compound  method  remark  energy change on exchange with a surface atom [eV]
a single Ru adatom on Cu(110) under 3% of biaxial tension  r2SCAN+rVV10  the adatom is metastable, as it's lower once it enters or rearranges the surface  -0.267
Cu monomer on Al(100)  r2SCAN+rVV10  -  0.181
Ir adatom (single) on Ir(111), top layer Ir_3Bi in composition  r2SCAN+rVV10  the adatom is metastable, as it's lower once it enters or rearranges the surface; the added element's arrangement is assumed  -2.922
a single Ru adatom on W(110) with Bi in a quarter of its top layer  r2SCAN+rVV10  the adatom is metastable, as it's lower once it enters or rearranges the surface; probably depends on the cell's size; the added element's arrangement is assumed  -2.120
single Cu adatom on 1 ML pseudomorphic Ru/Mo(110)  r2SCAN+rVV10  the added element's arrangement is assumed  0.656
isolated Mo adatom on Co(0001) with 25% Mg in the top layer  RPBE  the adatom is metastable, as it's lower once it enters or rearranges the surface; the added element's arrangement is assumed  -0.325
isolated Ru adatom on Ta(110) with 25% Pd in the top layer  r2SCAN+rVV10  the added element's arrangement is assumed  -1.017
single Rh adatom on 2 ML pseudomorphic Cu/Rh(111)  PBEsol  the added element's arrangement is assumed  -1.093